Computed values

r2SCAN+rVV10 predicts that the band of the bend of OH bonded to Si (mixed with the Si-O stretch of OH bonded to Si; motion of the slab's own bonds; 2 modes per cell) at the reacting site after the step O-HfI3* + H → O-HfI2* + HI (earlier: HfI4 binds at O-H and loses I as HI) on hydroxylated (101) face of α-cristobalite SiO₂ with 4.9 OH nm⁻² present as single silanols (1.6 nm² per periodic cell) (remark: such values missed their lab check in r2SCAN+rVV10; the product may have lower forms) has an ω_harm (intensity-weighted mean) of 915 cm⁻¹.